## GaHf2Sc2C3 (R-3m)
r2SCAN meta-GGA results
area-weighted mean surface energy from the Wulff construction: 1.46 J m⁻²
particle flatness (Wulff model): 1.15
equilibrium crystal shape (ECS) elongation: 1
sphericity of the equilibrium crystal shape: 0.87
formation energy at a particle size of 5 nm: -0.672 eV/atom